DFT results

β-trisilicon tetranitride, $\mathrm{C_{Si}}$-$\mathrm{P_{Si}}$, charge -1, atom: P with 4 N at 1.54 to 1.69 Å, part of the defect by HSE06 ΔSCF on r2SCAN geometries (remark: such values missed their lab check, which had only other elements) -> ΔE$_B$(P 2p) relative to P_Si (q = +1) -1.94 eV